DFT results

With harmonic transition-state theory on r²SCAN+rVV10//rev-vdW-DF2, we obtain for SiH2SiH2(ads) → 2 SiH2(ads) on TaSi2(10-12) with Si termination (remark: the same calculation in rev-vdW-DF2 missed its lab check on barriers; an adsorbate has partly split) a log10 of the forward rate constant in s⁻¹ (200 °C) of 10.3, a log10 of the forward rate constant in s⁻¹ (300 °C) of 10.6 and a log10 of the forward rate constant in s⁻¹ (400 °C) of 10.9.
With optB88-vdW//r²SCAN+rVV10, we obtain for the reaction Ru(EtCp)(NC4H4) → RuC11H13N(H)* (in which the surface's O-H bond parts, with what it took from the surface in brackets; Ru(EtCp)(NC4H4) = (ethylcyclopentadienyl)(pyrrolyl)ruthenium) on amorphous Ta2O5 surface bearing 4.7 OH groups per nm² (1.27 nm² cell) (remark: not checked against measurements; one patch of a glass that a learned potential made; the path is probably at a poor site; the slab has a lower form) a reaction energy (from the separated reactants to the adsorbed products) of -1.94 eV.
Calculations on the reaction [C2H3O2]* + MoO2Cl2 → Cl* + [C2H3O2]MoO2Cl at a full inhibitor layer of acetic acid (bound by AcOH + OH* → C2H3O2* + H2O; 3.4 per nm²) on amorphous SiO2 surface bearing 4.1 OH groups per nm² (1.45 nm² cell) with optB88-vdW//r²SCAN+rVV10 (remark: not checked against measurements; one patch of a glass that a learned potential made; the slab has a lower form) yield a reaction energy (from the separated reactants to the separated products) of 0.36 eV.
With HISS, we obtain for a Ru interstitial in m-hafnium oxide (net spin 0 μB at charge 0 and 1 μB at charge -1, in a metastable form at charge 0) (remark: one charge is never the lowest (negative U); this method missed its lab check) a transition level above valence band (0/-1) of 5.23 eV and a transition level below conduction band (0/-1) of 1.34 eV.
Calculations on the reaction pyridine → C5H5N* (in which the surface's Si-Si bond parts) on H/Si(100)-(2×1) at one H per dimer atom (1.18 nm² cell, gas at 10 Pa) with transition-state theory on HSE06-D3(BJ)//r²SCAN+rVV10 (remark: r2SCAN+rVV10 missed its lab check on sticking probabilities) yield a Arrhenius activation energy of the reaction from the adsorbed state (250 °C) of 0.87 eV, a log10 of the rate constant of the reaction from the adsorbed state in s⁻¹ (250 °C) of 3.2, a log10 of the reverse rate constant in s⁻¹ (250 °C) of 6.2 and a log10 of the forward rate per site in s⁻¹, ignoring the reverse reaction (250 °C) of -5.9.
Calculations on oxygen vacancy near the a-Al2O3/a-In3GaZn2O8 interface (0.6 Å into the amorphous In3GaZn2O8 from interface 2, at a site bonded to 1 Al + 1 Ga + 1 In) with DFT-HSE06 (remark: one site in one model; this method missed its lab check) yield an isotropic In-115 hyperfine coupling of the atom with the most spin (charge state +1) of 3903.6 MHz.
Calculations on SiFI3* → SiI3* + F* on Ru/Si-terminated RuSi(110) with the CsCl structure with harmonic transition-state theory on optB88-vdW//rev-vdW-DF2 (remark: the same calculation in rev-vdW-DF2 missed its lab check on barriers; only an estimate, as no saddle converged; further bonds break past the saddle) yield a log10 of the forward rate constant in s⁻¹ (200 °C) of 8.8, a log10 of the forward rate constant in s⁻¹ (300 °C) of 9.6, a log10 of the forward rate constant in s⁻¹ (400 °C) of 10.2, a log10 of the backward rate constant in s⁻¹ (300 °C, per site at unit coverages) of 0.4 and a log10 of the reaction probability per collision from the gas (300 °C) of 0.0.
With DFT-r2SCAN, we obtain for a Zn atom (bonded to 4 O; 2.56 Å from the defect) at interstitial H (charge -1; as H on metal; nearest metals Zn at 1.7 Å, In at 1.9 Å, Zn at 2.6 Å, Zn at 3.4 Å and Ga at 3.4 Å) in amorphous InGaZnO4 (remark: such values missed their lab check; a learned potential made the glass; usually not the lowest form at this charge) a quadrupole coupling C_Q of ⁶⁷Zn of -19.5 MHz and a field-gradient asymmetry η of 0.82.
Calculations on the reaction N-H* + Ru(acac)3 → N-Ru(acac)2* + Hacac (Ru(acac)3 = tris(acetylacetonato)ruthenium) on AlN(0001) fully covered by NH2 and NH3 in a 3:1 ratio, one per top Al site (1.00 nm² cell) with r²SCAN+rVV10 (remark: not checked against measurements; the polar slab has an unscreened field) yield a reaction energy (from the separated reactants to the adsorbed products) of 0.10 eV, a reaction energy (from the separated reactants to the separated products) of 0.64 eV and a desorption energy of the gaseous product of 0.53 eV.
Calculations on a substrate-free Hf0.5Zr0.5O2 film with a thickness of 7 cation layers, cut parallel to the (010) plane of the polar Pca21 crystal (polar axis c, Hf and Zr in alternate planes, bare) with one-shot HSE06 on r²SCAN+rVV10 orbitals and geometries (remark: not checked against measurements; the k-mesh can miss a band edge) yield an electron affinity (from the bulk band edge, face with the higher vacuum level) of 2.74 eV and an electron affinity (from the bulk band edge, face with the lower vacuum level) of 2.66 eV.
Calculations on one H2O molecule in hydrogenated amorphous silicon carbide (SiC:H) with 42% H (modelled as Si40C44H60) (at one cell's bottleneck, centred 1.59 Å from the nearest atom of the undisturbed glass, closest contact H to H 1.77 Å) with r²SCAN+rVV10 (remark: not checked against measurements; the glass is a bond-switching model; what the saddle joins is unconfirmed; the barrier is only a lower bound for its path; a lower path may be missing) yield a barrier to permeation (highest point of the easiest path through the glass, relative to the free gas) of 0.41 eV, a barrier to diffusion (highest point of the easiest path through the glass, relative to the lowest site) of 0.83 eV and a zero-point correction to the barrier to permeation of 0.07 eV.
Calculations on C segregant at the Al-terminated Mo(110)/α-Al2O3(0001) coincidence interface (one solute atom per 0.77 nm², matched at 11:4 surface cells, rotated by 7.1°, Al2O3 strained by 2.4% and -3.9%) with DFT-PBEsol (remark: not checked against measurements; an idealized interface, with no sites tried inside the Al2O3; the cell's two interfaces act on each other across the thin layer) yield a segregation energy from an interstitial site in bulk Mo (negative if bound) (most stable site) of -1.80 eV.